First-principles data

DFT-PBEsol gives monoclinic CuMn3Ag2 (space group Pm) a density of states within about 0.2 eV of the Fermi level of 0.561 states/eV per atom, a spin polarisation near the Fermi level of 22.74 % and a largest spin moment on one atom of 3.569 μB.
r2SCAN+rVV10 predicts that rhombohedral Mg2HfAsO6 (space group R3) (remark: doubtful: the average over energy may be far from the value at the Fermi level itself, and can even change the other way) has a density of states within about 0.2 eV of the Fermi level of 0.358 states/eV per atom.
r2SCAN+SOC gives orthorhombic La2YBiTe2 (space group Imm2) (+2.4% [001] uniaxial strain, lateral dimensions fixed) a density of states within about 0.2 eV of the Fermi level of 0.568 states/eV per atom.
DFT (LDA) gives tetragonal V2Sb (space group I4/mmm) a density of states within about 0.2 eV of the Fermi level of 1.019 states/eV per atom and a mean Fermi velocity of 3.022 10⁵ m/s.
DFT-HSE06 gives cubic VCu7 (space group Fm-3m) a density of states within about 0.2 eV of the Fermi level of 0.335 states/eV per atom, a spin polarisation near the Fermi level of -8.95 % and a largest spin moment on one atom of 2.506 μB.
HSE12s+SOC gives tetragonal Sr2ZrPt3Sb4 (space group P-4m2) (under biaxial strain of -2.4% in the (001) plane) a density of states within about 0.2 eV of the Fermi level of 0.388 states/eV per atom.
SCAN predicts that tetragonal Pt5AgP (space group P4/mmm) has a density of states within about 0.2 eV of the Fermi level of 0.745 states/eV per atom.
DFT (LDA) predicts that tetragonal Ti3AuIn2 (space group P4/mmm) has a density of states within about 0.2 eV of the Fermi level of 0.951 states/eV per atom.
DFT-PBEsol predicts that tetragonal Cu2IrAl3 (space group P4/mmm) has a density of states within about 0.2 eV of the Fermi level of 0.333 states/eV per atom.
DFT-r2SCAN gives tetragonal SrMgPd2Zn (space group I-4m2) a density of states within about 0.2 eV of the Fermi level of 0.345 states/eV per atom.
rSCAN gives tetragonal Ta3Au5 (space group P4/mmm) a density of states within about 0.2 eV of the Fermi level of 0.638 states/eV per atom.
DFT-r2SCAN gives orthorhombic CdZr3O (space group Cmcm) (with the lattice vectors of MgZr3O) a density of states within about 0.2 eV of the Fermi level of 0.608 states/eV per atom, a shear modulus (Hill average) of 65.01 GPa, a Young's modulus (Hill average) of 165.2 GPa, a Poisson's ratio (Hill average) of 0.271, a longitudinal speed of sound in a polycrystal of 5.353 km/s and a transverse speed of sound in a polycrystal of 3.002 km/s.